Computed values

* SrTiO3 in the cubic Pm-3m structure with 6.25% of the Ti atoms replaced by W (1.0×10²¹ cm⁻³), periodic array of neutral dopants, at the undoped r2SCAN lattice, no spin-orbit coupling: LAK on r²SCAN geometries (remark: the same calculation in HSE06 missed its lab check) optical effective mass m*_opt from rigidly filling the undoped host's conduction band with as many electrons 0.818 m_e, bare plasma frequency ωp of the pristine host under rigid-band n-type doping to the same carrier density 1.88 eV
* Si(111), with one CH3 on each top Si atom, etch step (*Si)3Si(CH3) + HF(g) + HF(g) → (*Si)3SiF + CH4(g) + HF(g) (HF replacing CH3, with a second HF as the proton's relay), 1.15 nm² cell: r²SCAN+rVV10 zero-point energy correction to the barrier relative to the adsorbed reactant -0.11 eV, ZPE(TS) − ZPE(separated reactants) 0.02 eV, ZPVE correction to ΔE_coads of the two molecules in the pre-reaction state 0.13 eV, vibrational zero-point energy of the separated products relative to that of the separated reactants 0.03 eV
* clean Al(111), surface Al atom (bonded to H and 9 Al; 0.2 Å above the adsorbate-free surface's top heavy atom) beside the adsorbed product of the step NH3 → NH2* + H* (NH3 dissociates at a bond to H), coverage 0.91 per nm²: r²SCAN ΔSCF on r²SCAN+rVV10 geometries (remark: its lab check passed, but had no case like this; the product may have lower forms) Al 2p3/2 core-level binding energy relative to EF (calibrated against one experimental peak) 72.43 eV, XPS chemical shift of Al 2p3/2 from the substrate component -0.22 eV, initial-state contribution to the substrate-referenced aluminum 2p3/2 binding-energy shift -0.32 eV, final-state contribution to the Al 2p3/2 core-level shift relative to the substrate peak 0.10 eV
* amorphous Ga-Zn-O with Ga:Zn = 5:1, Ga atom (with a share of the trapped electrons; neighbours O at 1.85, 1.97 and 2.01 Å; nearest metal Ga at 2.51 Å; 1.44 Å from the defect) at an O vacancy (charge 0; the missing O was bonded to 3 Ga; nearest metals Ga at 1.3 Å, Ga at 1.4 Å, Ga at 3.0 Å, Ga at 3.2 Å and Ga at 3.5 Å): LAK on r²SCAN geometries (remark: such values missed their lab check; a learned potential made the glass; includes a lasting rearrangement of the glass) C_Q(⁷¹Ga) 27.5 MHz, electric-field-gradient (EFG) asymmetry η 0.84
* α-cristobalite SiO2(101) with 4.9 single silanols per nm², reaction In-O-H* + Sn(NMe2)4 → In-O-Sn(NMe2)3* + HNMe2 (next cycle's ligand exchange; following O-H* + InMe3 → O-InMe2* + CH4 and then O-InMe2* + H2O → O-InMe(OH)* + CH4 and then O-InMe(OH)* + H2O → O-In(OH)2* + CH4; the grafted In is bonded to one O and one OH of the surface), 1.63 nm² cell: transition-state theory on RPBE//r²SCAN+rVV10 (remark: r2SCAN+rVV10 missed its lab check on barriers; a barrierless path may exist; a higher saddle may lie on the way; a lower path may exist; the starting surface has a lower form) log10 of the rate constant (s⁻¹) for reaction from the adsorbed state at 100 °C 8.9, log10 of the rate constant (s⁻¹) for reaction from the adsorbed state at 200 °C 9.8, log10 of the rate constant (s⁻¹) for reaction from the adsorbed state at 300 °C 10.4, log10 of the rate constant (s⁻¹) for reaction from the adsorbed state at 400 °C 10.8
* isolated B adatom on the bare NiAl(110) surface: r²SCAN+rVV10 (remark: this method missed its lab check on barriers) adatom migration barrier for hopping in the most favourable direction 1.537 eV
* amorphous Ga2O3, Ga atom (bonded to 5 O; 3.53 Å from the defect) at an O vacancy with one H 3.0 Å away (charge -1; as H on metal; the missing O was bonded to 3 Ga; the metals nearest to the vacant site are Ga at 1.0 Å, Ga at 1.8 Å, Ga at 2.5 Å, Ga at 3.0 Å and Ga at 3.2 Å): HSE06 on r²SCAN geometries (remark: such values missed their lab check; a learned potential made the glass; metals trap two of the electrons; includes a lasting rearrangement of the glass) C_Q(⁷¹Ga) 20.4 MHz
* lone Ir ad-atom on Pt(100): transition-state theory on RPBE with r²SCAN+rVV10's prefactor (remark: the same calculation in r2SCAN+rVV10 missed its lab check on barriers; functionals disagree on its spin; the prefactor is assumed, and may be tenfold off) rate constant kex(25 °C) per path for exchange with a surface atom 6.6e+09 s⁻¹, rate constant kex(100 °C) per path for exchange with a surface atom 2.2e+10 s⁻¹, rate constant kex(250 °C) per path for exchange with a surface atom 8.3e+10 s⁻¹
* decomposition of Si3H8* to SiH3SiHSiH3* + H* over Co/Si-terminated CoSi(100) in the presence of coadsorbed PF3 (4.3 nm⁻²), 1.17 nm² cell: RPBE//rev-vdW-DF2 (remark: an adsorbate has partly split; further bonds break past the saddle) activation energy of the reverse reaction from the separately adsorbed products 0.78 eV
* hydroxylated m-ZrO2(-111) at a bridging OH coverage of 4.5 nm⁻², surface Zr atom (bonded to 6 O; 1.2 Å below the adsorbate-free surface's top heavy atom) beside the adsorbed product of the step O-H* + (O)2Zr(C5H5)(NMe2)* → (O)3Zr(C5H5)* + HNMe2 (earlier: ZrCp(NMe2)3 binds at O-H and loses NMe2 as HNMe2, then the grafted group loses NMe2 as HNMe2 to another O-H), coverage 0.75 per nm²: HSE06 ΔSCF on r²SCAN+rVV10 geometries (remark: its lab check passed, but had no case like this; the product may have lower forms; less sure for a transition metal in a compound) XPS chemical shift of Zr 3d5/2 from the substrate component 0.63 eV
* 4H-SiC (space group P6_3mc), Nb substitutional on Si (Nb_Si), 4H polytype, charge -1, spin 1, on the quasi-cubic site of Si, about C3v symmetry, nucleus: Si with 4 C at 1.85 to 1.91 Å, 3.3 Å from the atom with the most spin, mean of 3 alike: DFT-HSE06 (remark: the isotropic part lacks core polarization) ²⁹Si principal hyperfine coupling constant (smallest in magnitude) -21.9 MHz, ²⁹Si principal hyperfine coupling constant (intermediate in magnitude) -22.1 MHz, silicon-29 hyperfine interaction along the principal axis of strongest coupling -24.3 MHz
* gas-phase ligand exchange Pt(CH3)3Cp + AlCl3 → Pt(CH3)2CpCl + Al(CH3)Cl2: transition-state theory with Eckart tunneling on ωB97M-V//ωB97X-D3(BJ) (remark: not checked against measurements; a lower saddle may exist) log10 k at 100 °C (high-pressure limit, k in cm³ molecule⁻¹ s⁻¹) -26.1, log10 k at 200 °C (high-pressure limit, k in cm³ molecule⁻¹ s⁻¹) -23.9, log10 k at 300 °C (high-pressure limit, k in cm³ molecule⁻¹ s⁻¹) -22.4, log10 k at 400 °C (high-pressure limit, k in cm³ molecule⁻¹ s⁻¹) -21.4
* Ru (space group P6_3/mmc), S atom adsorption on the (0001) surface, unreconstructed, with the A step (close-packed, with a square microfacet), on the vicinal (01-19) surface with terraces 10.5 Å wide on average, between A and B steps in turn, one S per 8.1 Å of step, with S at the step, in an fcc hollow, bonded to 1 Ru of the step's foot and 2 Ru of the terrace: DFT-PBEsol height h above the ideal (unrelaxed) step edge -0.39 Å, in-plane offset Δx from the unrelaxed step edge in the step-down direction 3.15 Å, closest S-Ru contact 2.31 Å
* a shorted capacitor of tetragonal (P4mm) PbTiO3 (001) between SrO-ended SrRuO3(001) electrodes, 17 cation planes thick, ending in TiO2, cubic perovskite SrRuO3 strained to fit the film, abrupt single-domain model, with Nb in place of all the outermost cations at its top interface, polarized away from the top interface: r²SCAN+rVV10 (remark: not checked against measurements; sensitive to the k-mesh; carriers spilled into the film in r2SCAN+rVV10, so barriers and fields reflect a pinned band edge, not the interface) electric flux density at the center of the film 82.1 μC/cm2
* Ni, Ni-vacancy-assisted migration of Ni-site Sn, path: the lowest for long-range travel: RPBE (remark: this method missed its lab check) migration volume (positive if pressure raises the barrier) 2.0 Å³, dE_m/dε for in-plane biaxial strain, (111) plane (ε > 0 in tension, min. over orientations) -41 meV/%, dE_m/dε for in-plane biaxial strain, (111) plane (ε > 0 in tension, max. over orientations) -23 meV/%, minimum strain derivative of the migration barrier over orientations, uniaxial stress along [100] (tensile strain positive) -82 meV/%, upper limit over orientations of the slope of hopping barrier versus tensile strain, uniaxial loading along [100] 42 meV/%
* C ingress at the Si-terminated (021) face of ZrSi2, axes c < a < b, 1.6 C atoms/nm², from its most stable site on the surface to that up to 2.58 Å deep: rev-vdW-DF2 + harmonic transition-state theory (remark: not checked against measurements) lg(k/s⁻¹) at 200 °C -4.8, lg(k/s⁻¹) at 300 °C -1.7, lg(k/s⁻¹) at 400 °C 0.5
* amorphous In-Ga oxide (In:Ga = 1:2), O atom (bonded to 1 In and 2 Ga at 1.83 to 2.09 Å) (the 2nd highest in coupling of 3 such), defect-free, quenched sample 6: r²SCAN with semicore states (remark: such values missed their lab check; a learned potential made the glass) ¹⁷O QCC (C_Q) 5.50 MHz
* exchange reaction Ga(C2H5)3(g) + SiCl(CH3)3(g) → Ga(C2H5)2Cl(g) + Si(CH2CH3)(CH3)3(g): ωB97X-D3(BJ) entropy of reaction at 298 K and 1 bar 6.4 J/(mol K), zero-point energy correction to the reaction enthalpy 3.3 kJ/mol
* bare, distorted (100) surface of cubic TaN, surface Ta atom (bonded to 5 N, and to Cl of the adsorbate; 0.7 Å below the adsorbate-free surface's top heavy atom; one of 2 alike) beside intact adsorbed WCl5, coverage 0.65 per nm²: PBEsol ΔSCF on r²SCAN+rVV10 geometries (remark: its lab check passed, but had no case like this; the thin slab distorts; the surface is metastable, as it has a lower form; the slab is probably too thin, so it may be 0.4 eV off; its calibration, in a metal, may not carry over) Ta 4f7/2 core-level binding energy relative to EF (calibrated against one experimental peak) 23.85 eV
* Nb adsorbed on free-standing single-layer 2H-MoS2: DFT-HSE06 (remark: such values missed their lab check) double donor level (+2/+1) above Ev 0.19 eV, double donor level (+2/+1) below Ec 2.03 eV, ε(+2/+1) vs. vacuum -6.18 eV
* amorphous Ga-Zn-O with Ga:Zn = 2:1, O atom (bonded to 1 Ga and 2 Zn; 3.44 Å from the defect) at an O vacancy (charge 0; the missing O was bonded to 2 Ga and 1 Zn; nearest metals Ga at 1.6 Å, Zn at 1.8 Å, Ga at 2.3 Å, Ga at 2.5 Å and Zn at 3.4 Å): HSE06 on r²SCAN geometries (remark: such values missed their lab check; a learned potential made the glass) ¹⁷O QCC (C_Q) 4.66 MHz
* bond scission step AlH(CH3)2* → Al(CH3)2* + H* on the Al/Sc-terminated (111) facet of Al3Sc at an initial coverage of 5.2 I* per nm², 1.16 nm² cell: r²SCAN+rVV10//rev-vdW-DF2 (remark: the same calculation in rev-vdW-DF2 missed its lab check on clean surfaces' barriers; it binds differently on the clean surface) difference in gas-referenced transition-state energy between the covered and clean surfaces (covered − clean) 0.59 eV
* surface reaction CHCHCC(O)CH2CH2CC(ads) + O(ads) → CCHCC(O)CH2CH2CC(ads) + OH(ads) on Ir(100): RPBE//rev-vdW-DF2 transition-state energy relative to the separately adsorbed reactants 0.95 eV
* hydroxylated monoclinic HfO2(-111) with terminal and bridging OH densities of 2.3 and 2.3 nm⁻² respectively, band of the bend of OH bonded to two Hf (mixed with the Hf-O stretch of OH bonded to two Hf; the lower in wavenumber of 2 such; one mode per cell) at the reacting site before the step O-HfCl3* + H2O → O-HfCl2(OH)* + HCl (earlier: HfCl4 binds at O-H and loses Cl as HCl), 1.3 nm² cell: rev-vdW-DF2 (remark: such values missed their lab check in r2SCAN+rVV10) wave number (harmonic) 477 cm⁻¹
* the reaction Si2Cl6* → 2 SiCl3* on Si-terminated NbSi2(10-12) precovered with 13.7 Si per nm², 1.53 nm² cell: optB88-vdW//rev-vdW-DF2 (remark: the same calculation in rev-vdW-DF2 missed its lab check on clean surfaces' barriers; the layer has a lower arrangement that the search missed; the clean surface's value is doubtful; DFT didn't follow the whole path; it binds differently on the clean surface) difference in gas-referenced transition-state energy between the covered and clean surfaces (covered − clean) 0.11 eV
* amorphous InGaZnO_x (In/Ga/Zn molar ratio 3/1/1), In atom (bonded to 6 O; 3.69 Å from the defect) at an O vacancy holding one H (charge -1; as H on metal; the missing O was bonded to 2 In and 1 Ga; nearest metals In at 2.0 Å, Ga at 2.2 Å, In at 2.3 Å, In at 3.4 Å and Ga at 3.6 Å): HSE06 on r²SCAN geometries (remark: such values missed their lab check, which had only other elements; a learned potential made the glass; metals trap two of the electrons, and in HSE06 such forms are almost never as stable as charge +1) quadrupole coupling constant C_Q of ¹¹⁵In -257 MHz
* SnF4 surface with (001) orientation, reaction Sn* + 4 F* + 2 CO(g) → Sn vacancy + SnF4(CO)2(g) at a top Sn atom (originally bonded to 6 F), 1.65 nm² cell: ωB97M-V//r²SCAN+rVV10 (remark: not checked against measurements) energy change of the overall reaction per etched atom 3.83 eV
* bond cleavage in MoCl4* forming MoCl3* + Cl* on Si-terminated tetragonal MoSi2(112) after preadsorption of 8.1 Cl atoms nm⁻², 1.24 nm² cell: harmonic transition-state theory on RPBE//rev-vdW-DF2 (remark: the surface itself rearranges; the layer has a lower arrangement that the search missed; may include a further rebuilding of the surface; no saddle, and the path may rise further; may be too fast, as any rise to the separated fragments isn't counted; the reactant is unbound in this method, so this means little) log10 of the forward rate constant in s⁻¹ at 200 °C -35.0, log10 of the forward rate constant in s⁻¹ at 300 °C -27.2, log10 of the forward rate constant in s⁻¹ at 400 °C -21.8
* Ge(110), with one H on each top Ge atom, etch step (*Ge)(*GeH)2Ge• + BCl3(g) → (*Ge)(*GeH)2GeCl + BCl2(g) (the dangling bond taking Cl from BCl3), 1.36 nm² cell: rev-vdW-DF2//r²SCAN+rVV10 (remark: not checked against measurements; the product is barely a minimum) energy of reaction from infinitely separated reactants to surface-bound products prior to desorption 1.07 eV, desorption energy of the gas-phase product 0.28 eV
* amorphous Al2O3 surface at a coverage of 7.2 OH per nm², Pt atom (in a molecule with no bond to the surface; bonded to 8 C) of intact adsorbed Pt(MeCp)Me3, coverage 0.90 per nm²: r²SCAN ΔSCF on r²SCAN+rVV10 geometries (remark: its lab check passed, but had no case like this; one small patch, and a learned potential made the glass; the surface is metastable, as it has a lower form; its calibration, in a metal, may not carry over; less sure for a transition metal in a compound) binding energy Eb of the platinum 4f7/2 level with respect to the vacuum level of the surface without adsorbates (calibrated to one measured line) 78.39 eV
* ZrSSe (S-Zr-Se from the bottom) on SnSe2 bilayer in AbC AbC stacking, sites lettered from the bottom, anions in capitals, strained to a common lattice: rev-vdW-DF2 with spin-orbit coupling (remark: not checked against measurements) VBM at Γ relative to the vacuum level above -5.929 eV, projected weight of the highest-energy valence band state on layer 1 from the bottom 91 %, projected weight of the highest-energy valence band state on layer 2 from the bottom 9 %, EC(M) − E_vac,top -5.490 eV, proportion of the conduction-band-edge state localised in layer 1 from the bottom 48 %, proportion of the conduction-band-edge state localised in layer 2 from the bottom 52 %
* amorphous InGaZnO4 of low density (5.24 g/cm³), Zn atom (bonded to 4 O; 3.84 Å from the defect) at an O vacancy (charge +2; the missing O was bonded to 1 In, 1 Ga and 1 Zn; nearest metals Ga at 2.4 Å, In at 2.5 Å, Zn at 2.6 Å, Ga at 2.8 Å and Zn at 3.3 Å): DFT-r2SCAN (remark: such values missed their lab check; a learned potential made the glass) ⁶⁷Zn quadrupolar coupling constant C_Q -25.3 MHz, electric-field-gradient (EFG) asymmetry η 0.17